DFT results

* AgCuBeI4 in I-4: HSE06 computed band gap 3.53 eV
* Ba2Ge2H in Pmmn, (001) face: r²SCAN+rVV10 surface energy 0.32 J/m²
* BaSr6O2(O2)5 in C2/m: HSE06 computed band gap 4.83 eV
* ZnSe incorporating 42% ZnS and 10^15.6 nitrogen atoms per cm³, grown at 600 °C with anion share 0.35 under a hydrogen pressure of 10^0 bar and subsequently heat-treated at 600 °C: VASP (PBEsol with hybrid band edges) (remark: hydrogen from H2 or its compound with the anion, whichever gives it the lower chemical potential) log10 of the holes per cm³ 15.53, log10 of the compensating charge per cm³ 13.63, supersaturation -0.259 eV
* Th3O2N2F2 in P-3m1: HSE06 computed least direct gap 4.03 eV
* GdAl3(BO3)4 in R32: r2SCAN (remark: the magnetic order is undecided) magnetic moment 0.35 μB per atom
* Tl2SiF6 in Fm-3m: r2SCAN formation energy -2.87 eV per atom
* barium cadmium arsenide Ba2CdAs2 in I4/mmm: r2SCAN computed band gap 0.56 eV